compound & method & remark & E_d on the upper terrace (hop mechanism) [eV] & hopping activation energy along the base of the step [eV] & step-edge crossing barrier for a downward hop, referenced to the adatom at the upper edge [eV] & Ehrlich–Schwoebel barrier for hopping (step-descent saddle energy minus terrace saddle energy) [eV] & descent saddle-point energy for the exchange mechanism, relative to the upper-edge adsorption site [eV] & step-edge (Ehrlich–Schwoebel) barrier for interlayer exchange, descent saddle minus terrace saddle [eV] \\
\hline
single ruthenium adatom at the Si-substituted A step (square microfacet) of Ru(0001), Si in every third edge site & r²SCAN+rVV10 & this method missed its lab check on barriers; functionals disagree on its spin; the slab's magnetism may be an artefact; the added element's arrangement is assumed & 0.523 & 1.165 & 0.769 & 0.351 & 0.331 & -0.088 \\
Hf/Ni(100), single adatom at a close-packed step & r²SCAN+rVV10 & this method missed its lab check on barriers; the adatom is metastable, as it's lower once it enters or rearranges the surface & 0.621 & 0.347 & 1.503 & 1.198 & 0.625 & 0.320 \\
isolated Hf(ads) at step B (triangular microfacet) of Ag(111) & RPBE & the same calculation in r2SCAN+rVV10 missed its lab check on barriers; the adatom is metastable, as it's lower once it enters or rearranges the surface & 0.038 & 0.119 & 0.733 & 0.695 & 0.041 & 0.003 \\